| Crystal | Space group | Theory | Mean separation ⟨d⟩ between strontium and its 17 closest neighbors [Å] |
|---|---|---|---|
| NaSrBO3 | C2/m | PBEsol | 2.902 |
| BaSrPt2Sn6 | Amm2 | r²SCAN | 3.721 |